Computed values

rhombohedral Sr3YPd8 (space group R3m) by r2SCAN → 4d-projected electron count per Y site in the occupied bands 1.8, occupied Y 4d band center relative to the Fermi level -2.73 eV, 4d-projected electron count per Pd site in the occupied bands 9.5, occupied Pd 4d band center relative to the Fermi level -2.81 eV
orthorhombic Zr4SnC2 (space group Cmcm) by r2SCAN → resistivity–mean free path product along the worst axis 32.3 ×10⁻¹⁶ Ω m²